Simulation summary

adsorbed CH$_3$OH on Rh(100) by detailed balance with unit sticking on rev-vdW-DF2 (remark: this method missed its lab check on binding energies) -> log10 of the desorption rate constant in s⁻¹ (200 °C) 9.3, log10 of the desorption rate constant in s⁻¹ (300 °C) 10.3, log10 of the desorption rate constant in s⁻¹ (400 °C) 11.0
AlH2(CH3) adsorbed on Al/Ru-terminated RuAl(110) by detailed balance with unit sticking on optB88-vdW//rev-vdW-DF2 (remark: the same calculation in rev-vdW-DF2 missed its lab check on binding energies; a bond is so stretched that an adsorbate may be little more than its pieces) -> log10 of the desorption rate constant in s⁻¹ (200 °C) -23.0, log10 of the desorption rate constant in s⁻¹ (300 °C) -16.2, log10 of the desorption rate constant in s⁻¹ (400 °C) -11.5